Computed values

According to r2SCAN meta-GGA, LuBF$_{6}$ [P2$_{1}$/m] has a static dielectric constant of 4.5.